{"compound": "cubic CuHf₂Re", "space_group": "Fm3̄m, No. 225", "method": "r2SCAN+rVV10", "V/N [Å3/atom]": 17.0}
{"compound": "Pa9Sc", "space_group": "P4/nmm", "method": "r2SCAN", "V/N [Å3/atom]": 24.6}
{"compound": "tetragonal BaEuO₂", "space_group": "P4/nmm, No. 129", "method": "r2SCAN", "V/N [Å3/atom]": 18.8}
{"compound": "orthorhombic P₆S₂Si₇", "space_group": "Immm, No. 71", "method": "r2SCAN", "V/N [Å3/atom]": 24.3}
{"compound": "HfW2O8", "space_group": "P-3m1", "method": "rev-vdW-DF2", "V/N [Å3/atom]": 16.4}
{"compound": "tetragonal BeLi₂O₂", "space_group": "I4̄2d, No. 122", "method": "r2SCAN", "V/N [Å3/atom]": 7.7}
{"compound": "hexagonal BeSiSr", "space_group": "P6₃/mmc, No. 194", "method": "r2SCAN", "V/N [Å3/atom]": 21.6}
{"compound": "LiPdIn2", "space_group": "Fm-3m", "method": "r2SCAN+rVV10", "V/N [Å3/atom]": 17.3}
{"compound": "monoclinic AuBi₆Pt₂", "space_group": "Cm, No. 8", "method": "r2SCAN+rVV10", "V/N [Å3/atom]": 26.3}
{"compound": "orthorhombic As₆Co₄K₃W₂", "space_group": "Immm, No. 71", "method": "r2SCAN", "V/N [Å3/atom]": 20.8}
{"compound": "double perovskite Ba₂LiO₆Re", "space_group": "Fm3̄m, No. 225", "method": "r2SCAN+rVV10", "V/N [Å3/atom]": 13.2}
{"compound": "orthorhombic O₅TiU", "space_group": "Pbcm, No. 57", "method": "r2SCAN+rVV10", "V/N [Å3/atom]": 13.2}